crystal  symmetry  method  formation energy [eV/atom]  lab value
CaHfN2  P63/mmc  HSE06  -1.61  -
Ni5Sb2  #12  r²SCAN  -0.12  Ni5Sb2 (β'): formation enthalpy -153 kJ/mol
Cu2Mg2SmSb3  #156  r²SCAN  -0.60  -
PtNaRbAs2  #57  r²SCAN  -0.55  -
Au5Pt2Rb3  #65  r²SCAN  -0.26  -
ordered ZrSb0.5As0.5  #160  r²SCAN  -1.09  -
Cu2GdI5  #5  r²SCAN  -0.88  -
RhFeMn4  #65  r²SCAN  -0.15  -